gaseous CuBr2, name: copper dibromide | CCSD(T)//ωB97X-D3(BJ) (remark: not checked against measurements; a ground state's spin is unsure) | adiabatic ionisation energy: 9.96 eV
cluster of 3 Au atoms on graphene, most stable configuration found, no reaction with the surface | rev-vdW-DF2 (remark: the same calculation in r2SCAN+rVV10 missed its lab check) | cluster binding energy per atom vs. separated adatoms on the surface (positive = bound): 1.17 eV | ΔE for detaching one adatom to infinite separation on the surface: 1.09 eV | E/atom above the bulk metal: 1.82 eV | cohesive energy per atom of the adsorbed cluster, including its bonding to the surface, vs. free atoms (positive = bound): 1.55 eV
clean C54 TiSi2(001) surface, Cl atom (bonded to Hf, and to Ti of the surface; one of 3 alike) of intact adsorbed HfCl4, adsorbed at a surface density of 0.64 × 10¹⁴ per cm² | RPBE ΔSCF on r2SCAN+rVV10 geometries (remark: not checked against measurements; the thin slab distorts; the surface is metastable, as it has a lower form; partly dissociated, with a bond stretched by over 18%) | ΔEB(Cl 2p3/2) relative to Hf-bonded Cl in HfCl4 gas with the surface's pre-adsorption work function added: -3.28 eV
dissociation of adsorbed Al(C2H5)3I into adsorbed Al(C2H5)3 and an adsorbed I atom on Al-terminated γ-TiAl(110) | RPBE//rev-vdW-DF2 (remark: this method puts whole depositions too far uphill) | ΔEr (each adsorbed species calculated separately): 0.13 eV
aqueous conversion of [Sn(H2O)5]²⁺ (roughly square pyramidal, singlet) to [Sn(H2O)6]²⁺ (pentagonal pyramidal, singlet), equation balanced using liquid H2O | PBE0-D3(BJ)/SMD//B3LYP-D4 with no outer waters (remark: not checked against measurements) | standard Gibbs energy difference (products − reactants) at 25 °C: 8.4 kJ mol⁻¹
3C-CSi, O at the C position (O_{C}), q = +1, 1 unpaired spin, defect density 1e20 cm⁻³, RTA at 300 K without phonon-carrier scattering | HSE06 (partly with r2SCAN force constants) + T-matrix and Boltzmann transport (remark: the same calculation in r2SCAN missed its lab check on dopants that give free carriers; the defect's scattering is probably a little low; leaves out scattering by the defect's spin or reorientation) | frequency below which phonons carry 50% of the heat: 3.6 THz | cutoff phonon mean free path for 50% accumulation of κ_lat: 430 nm
porous organosilicate glass (SiCOH) with two methyl groups to three Si (modelled as Si27C18O45H54), reaction Si-CH3 + H2 → Si-H + CH4 of one molecule with one Si-CH3 bond, at one 1.84 Å bond picked for a low transition state, with the attacked Si bonded to 3 O and 1 C, and the leaving C to 3 H and 1 Si at angles of 109°, 111° and 112° to the bond | r2SCAN+rVV10 (remark: the glass is a bond-switching model) | zero-point energy correction to the pre-reaction complex energy (relative to the free gas and the empty glass): 0.03 eV | vibrational zero-point term in the reaction energy (starting from the free molecule and the gas-free glass, ending with the by-product as free gas): 0.18 eV
one N atom replacing one O atom in amorphous In-Ga-Zn oxide (In:Ga:Zn atomic ratio 2:3:1), O site, first shell in the undefected cell: 2 Ga at 1.94, 2.06 Å + 2 In at 2.23, 2.37 Å | HSE06 (remark: a learned potential made the glass; not checked against measurements, and a related check on crystals missed; a single hole may be bound too weakly; one site in one model) | effective Hubbard correlation energy U of the defect: -1.09 eV
amorphous SiO2 with 4.1 OH/nm², reaction [CH3O3S]* + MoCl5 → Cl* + [CH3O3S]MoCl4 at a full inhibitor layer of methanesulfonic acid (bound by MeSO3H + OH* → CH3SO3* + H2O; 3.4 per nm²), in-plane cell area 1.45 nm² | optB88-vdW//r2SCAN+rVV10 (remark: not checked against measurements; a structure isn't fully relaxed; from a constrained structure, not a true saddle; one patch of a glass that a learned potential made; the slab has a lower form) | apparent barrier (transition state vs. separated reactants): 0.26 eV | energy barrier with respect to the adsorbed state: 1.08 eV
melt-quenched amorphous InGaZnO4 (quench rate 3 K/ps), O atom (bonded to 2 Ga and 1 Zn; 2.88 Å from the defect) at an O vacancy (charge +2; the missing O was bonded to 1 In, 1 Ga and 1 Zn; nearest metals Zn at 2.2 Å, Ga at 2.5 Å, In at 2.7 Å, Ga at 3.2 Å and In at 3.4 Å) | LAK on r2SCAN geometries (remark: such values missed their lab check; a learned potential made the glass) | ¹⁷O C_Q: 4.41 MHz
amorphous In-Ga-Zn oxide (In:Ga:Zn = 5:1:6), In atom (with a share of the trapped electrons; neighbours O at 2.11, 2.14, 2.22 and 2.28 Å; nearest metal In at 3.09 Å; 3.44 Å from the defect) at interstitial H (charge -1; as a hydroxyl; nearest metals In at 2.5 Å, In at 2.6 Å, Zn at 2.6 Å, Zn at 2.7 Å and In at 2.9 Å) | LAK on r2SCAN geometries (remark: such values missed their lab check, which had only other elements; a learned potential made the glass; it may ionize in a larger cell; metals trap two of the electrons, and in HSE06 such forms are almost never as stable as charge +1; includes a lasting rearrangement of the glass; the sign means little, as η is near 1) | quadrupole coupling constant C_Q of ¹¹⁵In: 163 MHz | quadrupole asymmetry parameter η: 0.94
metathesis reaction Ir(CH2CHCH2)(CO)3 + Al(CH3)3 → Ir(CH3)(CO)3 + Al(CH2CHCH2)(CH3)2 in the gas phase | transition-state theory with Eckart tunneling on PW6B95-D3(BJ)//ωB97X-D3(BJ) (remark: not checked against measurements; part of the path wasn't followed, so the barrier may be higher; a lower saddle may exist) | log₁₀ of the rate coefficient in cm³ molecule⁻¹ s⁻¹ at 100 °C in the high-pressure limit: -24.6 | log₁₀ of the rate coefficient in cm³ molecule⁻¹ s⁻¹ at 200 °C in the high-pressure limit: -22.7 | log₁₀ of the rate coefficient in cm³ molecule⁻¹ s⁻¹ at 300 °C in the high-pressure limit: -21.4 | log₁₀ of the rate coefficient in cm³ molecule⁻¹ s⁻¹ at 400 °C in the high-pressure limit: -20.4
CH3C(a) → CH2C(a) + H(a) on NiSi(111)-Ni/Si | harmonic transition-state theory on r2SCAN+rVV10//rev-vdW-DF2 (remark: the same calculation in rev-vdW-DF2 missed its lab check on barriers) | log10 of the forward rate constant in s⁻¹ at 200 °C: 5.0 | log10 of the forward rate constant in s⁻¹ at 300 °C: 6.3 | log10 of the forward rate constant in s⁻¹ at 400 °C: 7.2 | 300 °C reverse rate constant per site at unit coverages, log10(k/s⁻¹): 2.4
polar orthorhombic (Pca2_1) HfO2, Zr on 25% of cation sites, dopants filling adjacent cation planes in turn, planes normal to the polar phase's c axis, stress: 0, cell: Hf24Zr8O64, polarization switching: homogeneous, path: via tetragonal | HSE06 on r2SCAN+rVV10 geometries (remark: not checked against measurements) | activation barrier for ferroelectric switching: 70.1 meV per formula unit
gas-phase dissociative ionization e⁻ + BCl3(NCMe) → BCl3 + MeCN⁺ + 2 e⁻, NCMe: acetonitrile | ωB97M-V//ωB97X-D3(BJ) (remark: not checked against measurements) | thermodynamic energy threshold E_thr at 0 K: 12.18 eV
atomic F adsorbed on bare anatase TiO2(101), coverage 0.86 per nm² | r2SCAN+rVV10 | Bader net charge on the adsorbed molecule or its fragments: -0.60 e | vacuum level shift upon adsorption: 0.41 eV | absolute Hirshfeld spin moment of the adsorbate: 0.00 Bohr magnetons
C at the coherent interface of Rh(111) with Ru(0001), one solute atom per 0.75 nm², matched at 1:1 surface cells, rotated by 0°, Ru strained by -0.6% and -0.6% | PBEsol (remark: the same calculation in r2SCAN missed its lab check; an idealized interface, with no sites tried inside the Ru; the conductor would break within itself first) | Rice-Wang ΔW_sep per solute, solute retained on the cleaved Ru surface (< 0 embrittling): -0.78 eV
bixbyite In2O3(111) ALD starting surface with 3.4 bridging hydroxyls (OH) per nm², reaction O-H* + Sn(NMe2)4 → O-Sn(NMe2)3* + HNMe2 (first ligand exchange), in-plane supercell area 1.78 nm² | rev-vdW-DF2//r2SCAN+rVV10 (remark: not checked against measurements) | E_ads of the unreacted molecule (negative = bound): -1.44 eV | net reaction energy including product desorption, from separated reactants to separated products: -1.62 eV | reaction energy from separated reactants to adsorbed products, before desorption: -1.89 eV | ΔE_des of the gaseous product: 0.27 eV
m-ZrO2 (111) slab in vacuum (P21/c, 5 cation layers), 2 Cl in place of one O, substitution density 1 per 49 Å² on each surface | r2SCAN+rVV10 (remark: the same calculation in HSE06 missed its lab check; the k-mesh can miss a band edge) | ionization energy from the bulk VBM at the surface with the higher vacuum level: 8.58 eV | bulk-referenced IP of the surface with the lower vacuum energy: 8.21 eV
monoclinic HfO2 (space group P21/c), interstitial Co, with the pure elements as reservoirs | HSE06 (remark: a lower state may be missing; a hybrid suits this metal reservoir poorly; not checked against measurements) | formation energy at the VBM for charge state -1: 8.66 eV
(001)-oriented SrTiO3/BaTiO3 perovskite superlattice, 1 and 3 cation planes in turn, stress-free, space group Cm, pseudocubic axes a ≤ b | r2SCAN+rVV10 (remark: this method missed its lab check; the cell is polar, so this may be a frozen ferroelectric's response; omits the quantum motion that keeps real SrTiO3 non-polar) | soft phonon frequency for polarization along a: 153 cm-1 | soft-mode frequency (E ∥ b): 153 cm-1 | ω_soft (E ∥ c): 161 cm-1 | soft-mode share of the a-axis lattice permittivity: 0.26 | Δε_soft/ε_ion along b: 0.26 | Δε_soft/ε_ion along c: 0.15
Mo (space group Im-3m, cubic), jump of one solute Mn atom into a neighboring Mo vacancy, jump vector (0.5, 0.5, 0.5) in fractional coordinates, jump length 2.73 Å | PBEsol (remark: not checked against measurements) | migration barrier: 0.95 eV
H2 adsorbed on the bare (0001) facet of Ti, coverage 0.84 per nm², reacted: split into 2 × H (on Ti), 1 H-H bond opened | r2SCAN+rVV10 (remark: this method missed its lab check; the slab's magnetism is unchecked; the slab's magnetism is probably much exaggerated; other products may be lower) | reactive adsorption energy from the gas (negative if exothermic): -2.22 eV
the reaction Ru(EtCp)2(g) + Al(CH3)3(g) → RuAl(s) + 2.12 cyclo[C(CHCH3)CHCHCHCH](g) + 7/10 H2(g) + 2.16 CH4(g) | ωB97M-V with measured sublimation enthalpies and rev-vdW-DF2's formation energy of the solid (remark: this method missed its lab check) | ΔrH(298 K): 0.55 eV
near-interface O vacancy with both H and F added, for a-Al2O3 on a-In3GaZn2O8, 0.4 Å from interface 1 on the amorphous Al2O3 side | HISS (remark: one site in one model; a lower structure may be missing; not checked against measurements) | binding energy (positive if bound) relative to a free H atom and a free F atom (charge +2 before and after): 7.61 eV | binding energy (positive if bound) relative to a free H atom and a free F atom (Fermi level at the VBM of amorphous In3GaZn2O8): 7.61 eV | binding energy (positive if bound) relative to a free H atom and a free F atom (Fermi level at mid-gap of amorphous In3GaZn2O8): 7.61 eV | binding energy (positive if bound) relative to a free H atom and a free F atom (Fermi level at the CBM of amorphous In3GaZn2O8): 7.61 eV
B1 N1 (space group F-43m, No. 216), copper substitutional on boron | G0W0@r2SCAN + r2SCAN relaxation energies (remark: less sure for a partly filled d or f shell; the host's gap may be too narrow; not converged with the cell's size; not checked against measurements) | charge-state transition level (-1/-2) referenced to the VBM: 4.28 eV
bare TiN(100), MoCl5 adsorbed on a full inhibitor layer of 1-hexyne (bound by BuCCH → C6H9* + ½ H2; 5.6 per nm²), 1.78 nm² cell | r2SCAN+rVV10 (remark: it binds more strongly between the inhibitors; the adsorbed precursor is ionized, so this holds only at about one per cell) | shortest distance from the molecule's Cl to an inhibitor's H: 2.77 Å | vertical position of the precursor's Mo atom relative to the topmost non-hydrogen atom of the unperturbed layer, positive above: 2.5 Å | Bader net charge of the adsorbate: -0.57 e
Ir(111) with 3.9 O per nm² on its terrace, etch step *IrO + *O → IrO2(g) (the Ir is an adatom, and takes O from the terrace), 1.02 nm² cell | transition-state theory on r2SCAN+rVV10 (remark: not checked against measurements; a higher saddle may lie on the way; the products lie above the transition state) | log10 of the first-order rate constant k (s⁻¹) for crossing the barrier at 25 °C: -1.1 | log10 of the first-order rate constant k (s⁻¹) for crossing the barrier at 250 °C: 5.0 | log10 of the first-order rate constant k (s⁻¹) for crossing the barrier at 600 °C: 8.2
SiH2OC(CH3)(CHC(CH3)(O)) adsorbed on Si-terminated MnP-type RhSi(011) (axes b < a < c) | RPBE//rev-vdW-DF2 (remark: the same calculation in rev-vdW-DF2 missed its lab check) | formation energy (gas-phase reference states: CH4, H2O, SiH4, H2): 4.68 eV
D513 Ni2Al3(11-20) / 7.4 Cl atoms per nm² / D513 Ni2Al3(11-20) junction, layers listed bottom to top, close-packed directions aligned | r2SCAN (remark: an idealized interface; a lower structure may exist) | net areal charge of the Cl from Bader (QTAIM) partitioning: -7.0 e/nm²
an isolated pair of neutral S and Te atoms, lowest electronic state found, head-on collision, by centre-of-mass energy | scalar-relativistic LDA (remark: not checked against measurements) | minimum approach distance at an energy of 1 eV: 1.729 Å | minimum approach distance at an energy of 3 eV: 1.677 Å | minimum approach distance at an energy of 10 eV: 1.553 Å | minimum approach distance at an energy of 30 eV: 1.364 Å | minimum approach distance at an energy of 100 eV: 1.084 Å | minimum approach distance at an energy of 300 eV: 0.820 Å
amorphous Ta2O5 with 4.7 OH/nm², reaction O-H* + MoO2Cl2 → O-MoO2Cl* + HCl at a full inhibitor layer of acetic acid (bound by AcOH + OH* → C2H3O2* + H2O; 3.9 per nm²), less one molecule per cell,, in-plane cell area 1.27 nm² | rev-vdW-DF2//r2SCAN+rVV10 (remark: not checked against measurements; from a constrained structure, not a true saddle; one patch of a glass that a learned potential made; the slab has a lower form) | apparent barrier (transition state vs. separated reactants): -0.18 eV | energy barrier with respect to the adsorbed state: 1.28 eV | ΔE‡ shift of the TS level by the inhibitor (inhibited − uninhibited, best site on each): 0.96 eV